formula & space group & system & functional & remark & result \\
\hline
rhombohedral SnLa2SrO6 & R3 & +2% (0001) biaxial strain, out-of-plane dimension fixed & MACE-MPA-0 (machine-learned potential) & - & strain energy 11.04 meV/atom; ⟨σ_∥⟩ (tension positive) 5.178 GPa \\
tetragonal PtRu2Zr3 & P4/mmm & +1% isotropic strain within the (001) plane & PET-OMat-S (machine-learned potential) & - & strain energy 2.048 meV/atom; ⟨σ_∥⟩ (tension positive) 1.745 GPa \\
OsReO6 & - & sheet, +0.8% biaxial strain in its plane & PBEsol & doubtful: two programs disagree under PBEsol & strain energy 2.186 meV/atom \\
rhombohedral V3TiC3 & R3m & +1.5% isotropic strain within the (0001) plane & GFN1-xTB (tight binding) & - & strain energy 5.003 meV/atom; ⟨σ_∥⟩ (tension positive) 3.422 GPa \\
orthorhombic Mo3W2Ta3 & Immm & uniaxial strain ∥ [010]: +2.4%, transverse dimensions constant & MACE-MPA-0 (machine-learned potential) & - & strain energy 12.70 meV/atom; longitudinal stress in uniaxial tension (+) or compression (−) 9.834 GPa \\
tetragonal TiZn2O4 & - & +1.5% (001) biaxial strain, out-of-plane dimension fixed & PET-OMat-S (machine-learned potential) & - & strain energy 5.253 meV/atom; ⟨σ_∥⟩ (tension positive) 4.829 GPa \\
delafossite CuAlO2 & R-3m & +2% uniaxial strain along [0001], other dimensions held & rigid-ion Morse (force field) & - & strain energy 8.929 meV/atom; longitudinal stress in uniaxial tension (+) or compression (−) 13.89 GPa \\
orthorhombic NiPt2Pd3Fe2 & Amm2 & ε_[010] = -1.5%, uniaxial & MACE-MPA-0 (machine-learned potential) & - & strain energy 2.378 meV/atom; longitudinal stress in uniaxial tension (+) or compression (−) -3.688 GPa \\
CoPtO2 delafossite & - & under +1.12% shear between [1-100] and [0001] & MACE-MPA-0 (machine-learned potential) & - & strain energy 0.221 meV/atom; σ_shear 0.575 GPa \\
monoclinic In5P2Bi2Sb & C2 & -0.75% isotropic strain within the (001) plane & PET-OMAD-S (machine-learned potential) & - & strain energy 0.848 meV/atom; ⟨σ_∥⟩ (tension positive) -0.542 GPa \\
InTi2N MAX phase & - & ε_[1-100] = -1.6%, uniaxial & PET-OMAD-S (machine-learned potential) & - & strain energy 1.964 meV/atom; longitudinal stress in uniaxial tension (+) or compression (−) -3.054 GPa \\
beta-GaS & P6_3/mmc & ε_[11-20] = -1.5%, uniaxial & CHGNet 0.3.0+D3(BJ) (machine-learned potential) & - & strain energy 0.908 meV/atom; longitudinal stress in uniaxial tension (+) or compression (−) -0.813 GPa \\
cubic NbHfSrNaO6 & F-43m & +1% isotropic strain within the (001) plane & r²SCAN & - & strain energy 3.253 meV/atom; ⟨σ_∥⟩ (tension positive) 4.203 GPa \\
cubic VRbBr6 & F-43m & ε_[001] = +1.5%, uniaxial & vdW-DF-cx & - & strain energy 0.220 meV/atom; longitudinal stress in uniaxial tension (+) or compression (−) 0.143 GPa \\
In3GaAl6As6Sb4 & C2 & +1% uniaxial strain along [100] & PET-OMAD-S (machine-learned potential) & - & strain energy 0.464 meV/atom; longitudinal stress in uniaxial tension (+) or compression (−) 0.539 GPa \\
triclinic C4H5N3O5 & P-1 & -0.75% isotropic strain within the (001) plane & rVV10 & - & strain energy 0.179 meV/atom; ⟨σ_∥⟩ (tension positive) -0.320 GPa \\